Calculated properties

compound	symmetry	case	functional	result
Ni2In3	P-3m1	+2% biaxial strain in the (11-20) plane, other dimensions held	WC	D(E) averaged from about 0.2 eV below to about 0.2 eV above E_F 0.347 states/eV per atom
HfWZr2C4	Pmmm	using the HfWTi2C4 cell parameters	r²SCAN+SOC	D(E) averaged from about 0.2 eV below to about 0.2 eV above E_F 0.283 states/eV per atom
ordered TiSi0.5Ge0.5	P2/m	-	HSE06 hybrid DFT	D(E) averaged from about 0.2 eV below to about 0.2 eV above E_F 0.336 states/eV per atom; arithmetic mean of the Voigt and Reuss shear moduli 40.21 GPa; aggregate Young's modulus Y (VRH) 109.3 GPa; VRH Poisson's ratio 0.359; longitudinal sound speed in the polycrystalline material 5.841 km s⁻¹; polycrystalline transverse sound velocity 2.736 km s⁻¹
Nb3VP4	P3m1	using the Hf3VP4 cell parameters	r2SCAN meta-GGA	D(E) averaged from about 0.2 eV below to about 0.2 eV above E_F 0.887 states/eV per atom
Au2CuSbS4	I-42m	-	GGA-PBEsol	D(E) averaged from about 0.2 eV below to about 0.2 eV above E_F 0.465 states/eV per atom; arithmetic mean of the Voigt and Reuss shear moduli 10.18 GPa; aggregate Young's modulus Y (VRH) 29.26 GPa; C11 88.20 GPa; C12 70.71 GPa; C13 74.37 GPa
Ta5W	Cmmm	-	MS-PBEl	D(E) averaged from about 0.2 eV below to about 0.2 eV above E_F 1.117 states/eV per atom
MgLaAgSi2	I-4m2	-	HSE12+SOC	D(E) averaged from about 0.2 eV below to about 0.2 eV above E_F 0.268 states/eV per atom
AlB2-type HfB2	P6/mmm	+0.75% equibiaxial strain in (10-10)	HSE06 hybrid DFT	D(E) averaged from about 0.2 eV below to about 0.2 eV above E_F 0.089 states/eV per atom; strain energy per atom 2.230 meV atom⁻¹; average in-plane stress (tensile positive) 4.741 GPa
1T-ZrTe2	P-3m1	+2% uniaxial strain along [11-20]	r2SCAN meta-GGA	D(E) averaged from about 0.2 eV below to about 0.2 eV above E_F 0.200 states/eV per atom; average band velocity magnitude at E_F 3.726 10⁵ m/s
Nb3Ru	Fm-3m	-	GGA-PBEsol	D(E) averaged from about 0.2 eV below to about 0.2 eV above E_F 0.547 states/eV per atom; average band velocity magnitude at E_F 5.514 10⁵ m/s; arithmetic mean of the Voigt and Reuss shear moduli 95.75 GPa; aggregate Young's modulus Y (VRH) 251.6 GPa; C11 398.5 GPa; C12 138.6 GPa
β-MoB	Cmcm	+1.6% (001) biaxial strain, out-of-plane dimension fixed	rev-vdW-DF2	D(E) averaged from about 0.2 eV below to about 0.2 eV above E_F 0.494 states/eV per atom; average band velocity magnitude at E_F 5.500 10⁵ m/s; strain energy per atom 11.36 meV atom⁻¹; average in-plane stress (tensile positive) 10.80 GPa
Ta2N	P63/mmc	on the lattice of Mo2N	DFT-LDA	D(E) averaged from about 0.2 eV below to about 0.2 eV above E_F 0.436 states/eV per atom
V3Ni2	I4/mmm	uniaxial strain ∥ [001]: +2%, transverse dimensions constant	DFT-LDA	D(E) averaged from about 0.2 eV below to about 0.2 eV above E_F 0.932 states/eV per atom
CaZrSb2	R3m	-	HSE12	D(E) averaged from about 0.2 eV below to about 0.2 eV above E_F 0.188 states/eV per atom; average band velocity magnitude at E_F 5.560 10⁵ m/s
La2CoNiO6	R-3	shear strain of +1.2% between the [11-20] and [1-100] directions	GGA-PBEsol	D(E) averaged from about 0.2 eV below to about 0.2 eV above E_F 0.637 states/eV per atom; spin polarisation near the Fermi level -55.96 %; maximum spin magnetic moment on a single atom 0.922 Bohr magnetons
Pt5SiP	P4/mmm	-	GGA-PBEsol	D(E) averaged from about 0.2 eV below to about 0.2 eV above E_F 0.427 states/eV per atom; arithmetic mean of the Voigt and Reuss shear moduli 31.65 GPa; aggregate Young's modulus Y (VRH) 91.05 GPa; C11 286.1 GPa; C12 278.4 GPa; C13 187.6 GPa